First-principles data

Ag8Cu (R-3) | r2SCAN meta-GGA | volume: 16.7 Å³/atom
Y₄ZnPdAu₂Al₈ (Cm, no. 8) | PET-MAD-S 1.6 (machine-learned potential) | volume: 19.2 Å³/atom
La₂Ir₂Ni (Immm, no. 71) | r2SCAN meta-GGA | volume: 21.0 Å³/atom
EuCuGa₂ (Cmcm, no. 63) | HSE06 hybrid DFT | volume: 20.7 Å³/atom